Calculated properties

CoZnO2 (R-3m, no. 166), started as C2/m | DFT-PBE | calculated density 6.584 g/cm³ | mean nearest-neighbour distance 2.145 angstrom | cell length a 2.989 angstrom | c-axis lattice parameter 15.29 angstrom | shortest interatomic distance involving Co 2.145 angstrom
titanium orthosilicate (F-43m, no. 216), started as I-4 | DFT-PBEsol | calculated density 1.880 g/cm³ | mean nearest-neighbour distance 1.655 angstrom | cell length a 7.908 angstrom | shortest interatomic distance involving Ti 1.797 angstrom
Ge2SnN4 (Pm) | DFT-PBEsol | calculated density 5.613 g/cm³ | mean nearest-neighbour distance 1.878 angstrom | cell length a 8.171 angstrom | b lattice parameter 3.191 angstrom | c-axis lattice parameter 8.216 angstrom | conventional-cell β 117.9 °
BaAg2Se2 (I4/mmm, no. 139) | DFT-PBE | calculated density 6.684 g/cm³ | mean nearest-neighbour distance 2.925 angstrom | cell length a 4.236 angstrom | c-axis lattice parameter 14.15 angstrom | average distance from the Ag site to its 4 nearest neighbors 2.793 angstrom